First-principles data

zinc-blende CdTe (space group F-43m), Cr on Cd's site, in the growth that favours it most
functional: r2SCAN+rVV10 with HSE06 band edges
formation energy with Fermi level at valence band top (charge +2): 0.92 eV
formation energy with Fermi level at valence band top (charge +1): 0.49 eV
formation energy with Fermi level at valence band top (charge 0): 0.88 eV
formation energy with Fermi level at valence band top (charge -1): 2.14 eV